DFT-LDA predicts that orthorhombic ordered Sc0.5In0.5N (No. 47) has a calculated widest gap in the density of states around E_F of 1.003 eV and a calculated energy of the lowest unoccupied state relative to the highest occupied state of 1.003 eV.
HSE06 hybrid DFT predicts that Se replacing Bi in cubic Bi4Cu3La3 (No. 220) (sublattice concentration 1/16) has a calculated widest gap in the density of states around E_F of 0.531 eV and a calculated energy of the lowest unoccupied state relative to the highest occupied state of 0.000 eV.